HSE06-D3(BJ)//r2SCAN+rVV10 gives the reaction O-Ti(C5Me5)(OMe)2* + H2O → O-Ti(C5Me5)(OH)(OMe)* + MeOH (co-reactant's ligand exchange; following O-H* + Ti(C5Me5)(OMe)3 → O-Ti(C5Me5)(OMe)2* + MeOH; the grafted Ti is bonded to one O of the surface) on hydroxylated anatase TiO$_2$(001) with 4.7 terminal OH/nm² (1.28 nm² surface cell) (remark: r2SCAN+rVV10 missed its lab check on barriers) a surface reaction barrier from the adsorbed reactant, E$_{act}$ of 0.96 eV, a transition-state energy relative to the separated reactants of 0.15 eV, a ΔE‡_rev (adsorbed products) of 0.19 eV and an overall kinetic barrier for reaction and desorption (largest cumulative climb between any state and a later one) of 0.96 eV.

HSE06 ΔSCF on r2SCAN+rVV10 geometries gives a surface Zn atom (bonded to 3 O, and to N of the adsorbate; 1.3 Å below the adsorbate-free surface's top heavy atom) beside intact adsorbed trisilylamine on hydroxylated wurtzite ZnO(0001) (5.6 bridging OH/nm²) (surface coverage 0.92 nm⁻²) (remark: its lab check passed, but had no case like this; the slab has an unscreened polarization field; the slab's own field lowers the top's lines by roughly 0.2 eV against the substrate's; its calibration, in a metal, may not carry over; at best metastable, as a reacted form is lower; a bond of the surface opens) an E$_B$(Zn 2p3/2) (adsorbate-free surface E$_{vac}$ = 0, calibrated to one experimental line) of 1024.52 eV.

r2SCAN ΔSCF on HSE06 geometries predicts that an added F atom (bonded to 1 Si at 1.68 Å and 1 Ga at 2.09 Å with an angle of 120°; 1.0 Å into the amorphous SiO2 from the interface at the Ga face (0001) of GaN) at an O vacancy with added F (charge 0; spin moment 1 μB; 1.0 Å into the amorphous SiO2 from the interface at the Ga face (0001) of GaN) in a stack of SiO2 on the polar faces of GaN (remark: atoms' shifts narrowly missed their lab check; one small model of the interface; the mean of any spin-split line) has a F 1s core-level energy below the GaN valence band maximum, with one-point calibration to experiment of 685.24 eV.

LAK on r2SCAN geometries predicts that an O atom (bonded to 2 In and 2 Zn; 2.83 Å from the defect) at interstitial H (charge +1; as a hydroxyl; nearest metals Zn at 2.4 Å, Zn at 2.5 Å, Zn at 2.5 Å, Zn at 2.6 Å and Zn at 2.6 Å) in amorphous indium-zinc oxide (1:5 In:Zn) (remark: such values missed their lab check; a learned potential made the glass; includes a lasting rearrangement of the glass) has a C_Q (e²qQ/h) of ¹⁷O of 3.57 MHz.

transition-state theory with Eckart tunneling on ωB97M-V//ωB97X-D3(BJ) gives the vapor-phase conversion of WO$_2$Cl$_2$ and SiCl$_3$ into WO$_2$Cl and SiCl$_4$ by an abstraction mechanism (remark: not checked against measurements; strong spin-orbit coupling is left out) a log₁₀[k$_∞$(100 °C)/(cm³ molec⁻¹ s⁻¹)] of -17.4, a log₁₀[k$_∞$(200 °C)/(cm³ molec⁻¹ s⁻¹)] of -17.0, a log₁₀[k$_∞$(300 °C)/(cm³ molec⁻¹ s⁻¹)] of -16.7 and a log₁₀[k$_∞$(400 °C)/(cm³ molec⁻¹ s⁻¹)] of -16.5.

r2SCAN+rVV10 predicts that a single Co adatom on the Ta_0.75Sb_0.25 top layer of Ta(110) (remark: this method missed its lab check on metal adatoms; the adatom is metastable, as it's lower once it enters or rearranges the surface; the adatom is partly embedded, or the surface buckles under it; functionals disagree on its spin; the added element's arrangement is assumed) has an E$_{ad}$, free-atom reference (negative for exothermic adsorption) of -4.156 eV.

r2SCAN predicts that an O atom (bonded to 1 Ga and 2 Zn; 3.64 Å from the defect) at interstitial H (charge +1; as a hydroxyl; nearest metals Zn at 2.3 Å, Zn at 2.4 Å, Zn at 2.4 Å, Ga at 2.6 Å and Zn at 3.1 Å) in amorphous gallium-zinc oxide (1:5 Ga:Zn) (remark: not checked against measurements; a learned potential made the glass; includes a lasting rearrangement of the glass; without the cell's charged background, about 0.2 eV higher per unit of positive charge; with the core hole its sign may differ) has an initial-state O 1s core-level binding energy shift relative to the O average in the defect-free film of -0.32 eV and an O 1s binding energy shift in the initial-state approximation, relative to the same atom without the defect of 0.11 eV.

rev-vdW-DF2 gives the decomposition of chemisorbed or physisorbed CH$_3$C(CH)NH$_2$ to surface-bound CH$_3$C(C)NH$_2$ and H on Co/Si-terminated CoSi$_2$(110) (remark: not checked against measurements) a reaction energy E$_{rxn}$, non-interacting separate adsorbates of 0.59 eV.

RPBE//r2SCAN+rVV10 predicts that the reaction H(surface) + HI(g) → I(surface) + H2(g) on H-passivated 4H-SiC(0001), one H per surface Si, after H→I exchange of 1.0 atoms per nm² (0.98 nm² surface cell) (remark: r2SCAN+rVV10 missed its lab check on metals; on the hexagonally stacked one of this polytype's two terraces) has a coverage-averaged reaction energy, 0 → this coverage of -0.40 eV.

ωB97X-D3(BJ) gives the pre-reaction complex of the gas-phase ligand exchange Ga(C$_2$H$_5$)$_3$ + SiH$_3$N(CH$_3$)$_2$ → Ga(N(CH$_3$)$_2$)(C$_2$H$_5$)$_2$ + SiH$_3$CH$_2$CH$_3$ (multiplicity = 1) a r(Ga–C) of the scissile bond of 2.00 Å, a Ga-C MBO (bond broken on reaction) of 1.01, a r(Si–N) of the scissile bond of 1.77 Å, a Si-N MBO (bond broken on reaction) of 0.92, a gallium–nitrogen distance for the bond that the reaction forms of 2.19 Å and a Ga–N Mayer BO (bond made in the reaction) of 0.33.

ωB97M-V/C-PCM//B3LYP-D4 gives the neutral aqueous hydrolysis of Si(SiH$_3$)$_3$-H (a molecular model of silicon) at the Si–H bond (1 additional explicit water molecule(s), neat water, direct mechanism without adduct) (remark: this method missed its lab check) a free energy of the pre-reaction complex with respect to the isolated reactants at 25 °C of 26.6 kJ mol⁻¹, a Gibbs free energy of activation for Si–O bond formation, Si–H bond cleavage and 2 H transfers at 25 °C relative to the separated reactants of 178.8 kJ mol⁻¹ and a ΔG of the product complex vs. separated reactants (25 °C) of -22.0 kJ mol⁻¹.

r2SCAN+rVV10 predicts that an MFM capacitor at V = 0 (film: Pca21 HfO$_2$ (111), both electrodes: Ru (0001)) (6 cation planes thick, hcp Ru strained to fit the film, abrupt single-domain model, polarization counted from cubic fluorite, polarized from bottom to top, with one O vacancy just under cation plane 3 from the bottom (by its place in the cubic fluorite), on a site that is threefold in the bulk, one per 45 Å², neutral cell) (remark: not checked against measurements) has a formation energy of a vacancy with respect to O$_2$ at 0 K, without correction of 6.89 eV, a net electrons gained by the bottom electrode's host atoms from the defect (QTAIM) of 0.14 and an excess Bader electron count due to the defect, summed over the top electrode's own atoms of 0.08.

RPBE on r2SCAN+rVV10 geometries gives an MFM capacitor at V = 0 (film: Pca21 Hf$_{0.5}$Zr$_{0.5}$O$_2$ (001), both electrodes: TiN (111) with Ti termination) (8 cation planes thick, ordered alloy, rock-salt TiN strained to the film, abrupt single-domain model, polarization relative to cubic fluorite, W in place of the metal of the electrode's first plane at the top interface, polarized toward the top interface) (remark: not checked against measurements) an internal electric field along the film normal (positive along the polarization) of 3.4 MV/cm.

HSE06 ΔSCF on r2SCAN+rVV10 geometries gives a C atom (in C3H9Si; bonded to 3 H and Si; one of 3 alike) of reacted SiMe3Cl (split into C3H9Si (on O) and Cl (on In)) on hydroxylated bixbyite In2O3(111), with 3.4 bridging OH per nm² (coverage 0.56 per nm²) (remark: its lab check passed, but had no case like this; other products may be lower) an E$_B$(C 1s) (adsorbate-free surface E$_{vac}$ = 0, calibrated to one experimental line) of 287.89 eV.

rev-vdW-DF2 gives an adsorbed P atom on ScSi(010) with Sc termination (axis convention c < a < b, Γ_P = 1.7 nm⁻², preferred site) (remark: this method missed its lab check on pure metals) a binding energy of P to the surface with respect to gaseous PH$_3$ minus 3/2 H$_2$ (negative when exothermic) of -1.97 eV.

HSEsol gives Li on Ga's site next to Sn on Ga's site in beta-Ga2O3 (C2/m) (in its lowest form at each charge) (remark: not checked against measurements) a V$_{rel}$ (q = +1, E$_F$ = VBM) of 8.7 Å^3 and a relaxation volume in charge state +1 with the Fermi level at the conduction band minimum of 15.8 Å^3.

PBEsol predicts that Ru replacing W at a ⟨100⟩ dislocation of edge character in wolfram (#229) (slip vector ⟨100⟩ on (011), line sense along ⟨011⟩, one defect per 8.9 Å of dislocation length) has a shortest interatomic distance to Ru at the core of 2.54 Å, a Löwdin charge on Ru at the dislocation core of 0.14 e, a distance of the lowest-energy site from the dislocation core centre of 1.7 Å and an excess Voronoi cell volume at its preferred segregation site in the solute-free core of -5.7 %.

HSE06 on r2SCAN geometries predicts that an O atom (bonded to 2 In and 1 Ga; 3.97 Å from the defect) at interstitial H (charge -1; as H on metal; nearest metals Ga at 1.6 Å, Ga at 2.9 Å, In at 2.9 Å, In at 3.0 Å and Ga at 3.2 Å) in amorphous In-Ga oxide (In:Ga = 3:1) (remark: such values missed their lab check; a learned potential made the glass; usually not the lowest form at this charge) has a C_Q (e²qQ/h) of ¹⁷O of 5.53 MHz.

r2SCAN gives interstitial zinc (Zn$_{\mathrm{i}}$) in rhombohedral barium metatitanate a net atomic charge of Zn from Bader analysis, defect charge state +2 of 1.23 e.

r2SCAN+rVV10//rev-vdW-DF2 gives atomic Si adsorbed on Ni-terminated δ-Ni2Si(100) (axes b < a < c) precovered with 13.4 Si per nm² (surface cell area 1.05 nm²) (remark: the same calculation in rev-vdW-DF2 missed its lab check on clean surfaces; the surface itself rearranges) an E$_{ads}$ − E$_{ads}$(clean surface), positive if weaker of 0.41 eV.

HSE06 gives a defect pair of a molybdenum dopant on a tungsten site and interstitial hydrogen (Mo$_{\mathrm{W}}$–H$_{\mathrm{i}}$) in tungstenite (tungsten(IV) sulfide) (#194) (2H polytype, at the measured lattice, charge +1, Cs symmetry, local vibrational mode: the 3rd highest of 5) a harmonic frequency of 717 cm^-1.

HSE06 + one-dimensional multiphonon theory predicts that Pd on Zr's site in monoclinic ZrO2 (P21/c) (net spin 1 μB at charge -1 and 0 μB at charge -2, in a metastable form at charge -2) (remark: a lower electronic state was found; such values missed their lab check badly, and real capture can be far faster) has an electron capture cross section by direct multiphonon emission at 300 K for the defect in charge state -1 of 1.2e-20 cm², an electron capture cross section by direct multiphonon emission at 150 K for the defect in charge state -1 of 1.1e-21 cm², an electron capture cross section by direct multiphonon emission at 450 K for the defect in charge state -1 of 6.1e-20 cm², a direct multiphonon rate coefficient for electron capture at T = 300 K into the defect with initial charge q = -1 of 7.8e-14 cm³/s and an E$_σ$ for electron capture near 300 K, initial charge state q = -1 of 0.10 eV.

rev-vdW-DF2 gives the reaction CH$_3$N(C)CH$_2$CH(CH$_3$)O* + O* → CH$_3$N(C)CH$_2$C(CH$_3$)O* + OH* on the Ni(111) surface a transition-state C–H bond length for the bond being broken of 1.64 Å, a H-O bond length in the transition state (forming bond) of 1.10 Å, a transition-state imaginary-mode wavenumber with immobile slab atoms, sign dropped of 715 cm^-1, a transition-state net Bader charge of the adsorbate of -1.35 e and a ΔE$_{ZPE}$‡ for the forward reaction of -0.18 eV.

HSE06-D3(BJ)//r2SCAN+rVV10 predicts that the reaction Hf(OCH3)* + F* + Si(CH3)3(OCH3)(g) → Hf(OCH3)2* + SiF(CH3)3(g) at a top Hf atom (originally bonded to 6 F) on ($\bar{1}$11) surface of HfF$_4$ (1.78 nm² surface cell) (remark: not checked against measurements; a state may be metastable) has a ΔE$_{uptake}$ of the ligand of -0.27 eV.